Computed values

Within r²SCAN+rVV10, a-La2O3-Al2O3-TiO2-Nb2O5 (molar ratio 53.2:19.8:19.8:7.2) (remark: a learned potential made the glass) is found to have a c_v (harmonic, 500 K) of 0.468 J g⁻¹ K⁻¹ and a c_v (harmonic, 600 K) of 0.482 J g⁻¹ K⁻¹. Within r²SCAN+rVV10, a-GeO2-TeO2 (46 mol% GeO2, balance TeO2) (remark: a learned potential made the glass) is found to have a c_v (harmonic, 100 K) of 0.192 J g⁻¹ K⁻¹, a c_v (harmonic, 150 K) of 0.272 J g⁻¹ K⁻¹, a c_v (harmonic, 200 K) of 0.333 J g⁻¹ K⁻¹, a c_v (harmonic, 250 K) of 0.379 J g⁻¹ K⁻¹, a c_v (harmonic, 300 K) of 0.415 J g⁻¹ K⁻¹ and a c_v (harmonic, 400 K) of 0.463 J g⁻¹ K⁻¹. amorphous Ti36Ge31Hf26La7 oxide was studied in r²SCAN+rVV10 (remark: a learned potential made the glass), where its c_v (harmonic, 100 K) equals 0.171 J g⁻¹ K⁻¹, its c_v (harmonic, 150 K) equals 0.260 J g⁻¹ K⁻¹, its c_v (harmonic, 200 K) equals 0.330 J g⁻¹ K⁻¹, its c_v (harmonic, 250 K) equals 0.384 J g⁻¹ K⁻¹, its c_v (harmonic, 300 K) equals 0.424 J g⁻¹ K⁻¹ and its c_v (harmonic, 400 K) equals 0.477 J g⁻¹ K⁻¹. Within r²SCAN+rVV10, amorphous Si41B34Li25 oxide (remark: a learned potential made the glass) is found to have a c_v (harmonic, 500 K) of 1.17 J g⁻¹ K⁻¹ and a c_v (harmonic, 600 K) of 1.25 J g⁻¹ K⁻¹. amorphous Co49Fe24Zr15Si12 alloy was studied in r2SCAN (remark: a learned potential made the glass), where its c_v (harmonic, 100 K) equals 0.230 J g⁻¹ K⁻¹, its c_v (harmonic, 150 K) equals 0.309 J g⁻¹ K⁻¹, its c_v (harmonic, 200 K) equals 0.350 J g⁻¹ K⁻¹, its c_v (harmonic, 250 K) equals 0.372 J g⁻¹ K⁻¹, its c_v (harmonic, 300 K) equals 0.386 J g⁻¹ K⁻¹ and its c_v (harmonic, 400 K) equals 0.400 J g⁻¹ K⁻¹. Within r²SCAN+rVV10, a-Al2O3-HfO2-Y2O3 (molar ratio 53.2:38.7:8.1) (remark: a learned potential made the glass) is found to have a c_v (harmonic, 100 K) of 0.161 J g⁻¹ K⁻¹, a c_v (harmonic, 150 K) of 0.262 J g⁻¹ K⁻¹, a c_v (harmonic, 200 K) of 0.348 J g⁻¹ K⁻¹, a c_v (harmonic, 250 K) of 0.417 J g⁻¹ K⁻¹, a c_v (harmonic, 300 K) of 0.470 J g⁻¹ K⁻¹ and a c_v (harmonic, 400 K) of 0.542 J g⁻¹ K⁻¹. Within r2SCAN, a-W53B37N5Ta5 (remark: a learned potential made the glass) is found to have a c_v (harmonic, 100 K) of 0.0980 J g⁻¹ K⁻¹, a c_v (harmonic, 150 K) of 0.128 J g⁻¹ K⁻¹, a c_v (harmonic, 200 K) of 0.151 J g⁻¹ K⁻¹, a c_v (harmonic, 250 K) of 0.167 J g⁻¹ K⁻¹, a c_v (harmonic, 300 K) of 0.179 J g⁻¹ K⁻¹ and a c_v (harmonic, 400 K) of 0.195 J g⁻¹ K⁻¹. Within r²SCAN+rVV10, a-S50Ge27Te23 (remark: a learned potential made the glass) is found to have a c_v (harmonic, 100 K) of 0.222 J g⁻¹ K⁻¹, a c_v (harmonic, 150 K) of 0.278 J g⁻¹ K⁻¹, a c_v (harmonic, 200 K) of 0.313 J g⁻¹ K⁻¹, a c_v (harmonic, 250 K) of 0.334 J g⁻¹ K⁻¹, a c_v (harmonic, 300 K) of 0.347 J g⁻¹ K⁻¹ and a c_v (harmonic, 400 K) of 0.362 J g⁻¹ K⁻¹.